Calculated properties

HfO2 (space group Pca21), F on O's site next to Y on Hf's site, charge +1, spin 1/2, on the O site with 3 Hf at a mean 2.10 Å, about C1 symmetry, nucleus: Y with 6 O at 2.19 to 2.36 Å and 1 F at 2.20 Å, part of the defect, 2.36 Å from the atom with the most spin by r2SCAN on HSE06 geometries (remark: the electron may be partly the host's own) => net spin on the atom (in its Voronoi cell) -0.003 electrons